With PBEsol on r2SCAN geometries, we obtain for one impact of a neutral 25 eV Kr atom on restructured form of amorphous SiO2 with F (incidence along the surface normal, lateral distance 0.56 Å to the F atom 1.4 Å below the top and 0.92 Å to the Si atom 2.3 Å below the top, slab temperature 0 K) (remark: not checked against measurements; the slab is thin for this impact; one trajectory, not a mean; a learned potential made the glass) a reaction energy for initial slab + free projectile → relaxed slab + outgoing species at rest of 3.56 eV.